DFT results

Cu1 P1 Te3 in Cmc2₁, #36 (in the unit cell of CuAsTe₃) was studied in HSE06, where its average DOS within approximately ±0.2 eV of the Fermi level equals 0.180 states/eV per atom.

TiNbRu<sub>2</sub>Co<sub>2</sub> in Imm2 ((010) biaxial strain, ε = +0.75%) was studied in HSE06, where its average DOS within approximately ±0.2 eV of the Fermi level equals 0.847 states/eV per atom, its strain energy equals 1.736 meV/atom and its mean in-plane stress σ<sub>∥</sub> (positive = tensile) equals 2.604 GPa.

Within r2SCAN, RuNi4 in Immm (remark: doubtful: the average over energy may be far from the value at the Fermi level itself, and can even change the other way) is found to have an average DOS within approximately ±0.2 eV of the Fermi level of 1.460 states/eV per atom.

Nb<sub>6</sub>FeSn<sub>2</sub> in P-62m was studied in HSE06, where its average DOS within approximately ±0.2 eV of the Fermi level equals 0.495 states/eV per atom.

Within LDA, CdAuP in P6<sub>3</sub>/mmc (constrained to the CaAuP lattice) is found to have an average DOS within approximately ±0.2 eV of the Fermi level of 0.388 states/eV per atom.

Pt2ZnGe2 in P-3m1 (at 8 GPa) was studied in r2SCAN, where its average DOS within approximately ±0.2 eV of the Fermi level equals 0.368 states/eV per atom.

Within HSE06, FeCo<sub>3</sub>Pd in Imm2 is found to have an average DOS within approximately ±0.2 eV of the Fermi level of 0.340 states/eV per atom, an electron spin polarization in an energy window around E<sub>F</sub> of -42.97 % and a maximum local spin moment of 3.233 μ_B.

LaRuGe<sub>3</sub> in I4mm was studied in LDA, where its average DOS within approximately ±0.2 eV of the Fermi level equals 0.402 states/eV per atom.

ZrVMoGa<sub>4</sub> in I-4m2 was studied in r2SCAN+SOC, where its average DOS within approximately ±0.2 eV of the Fermi level equals 0.521 states/eV per atom.

Within r2SCAN, TiTaCu<sub>5</sub>Pt in Pmm2 ((001) biaxial strain, ε = -2.4%) is found to have an average DOS within approximately ±0.2 eV of the Fermi level of 0.633 states/eV per atom and a mean in-plane stress σ<sub>∥</sub> (positive = tensile) of -5.898 GPa.

LaSi4C4 in P-6m2 was studied in PBEsol+D3(BJ), where its average DOS within approximately ±0.2 eV of the Fermi level equals 0.365 states/eV per atom.

Ag<sub>2</sub>CuSnS<sub>4</sub> in I-42m was studied in MS-PBEl, where its average DOS within approximately ±0.2 eV of the Fermi level equals 0.615 states/eV per atom.